{"formula": "AgZnGaTe3", "sg": "Cm, no. 8", "case": "element: Te", "xc": "r²SCAN, with a core hole", "average Te 3d5/2 binding energy (core-hole method) [eV]": 572.90, "range of Te 3d5/2 core-level binding energies across sites [eV]": 0.49}